Calculated properties

Within PBEsol, a (010)-oriented orthorhombic Cs2PdTe2 surface [Immm, orthorhombic] (16.4 Å thin film) is found to have a VBM depth below vacuum of 3.90 eV.